Calculated properties

Calculations on hydrogen interstitial in low-density a-InGaZnO4 with a density of 5.24 g cm⁻³ (charge: -1, H–Ga bond: 1.55 Å, nearest O to H: 2.57 Å) with r2SCAN (remark: a learned potential made the glass; this method's wavenumbers just missed their lab check) yield a highest harmonic wavenumber of H of 1946 cm-1 and a Bader charge of H of -0.36 e.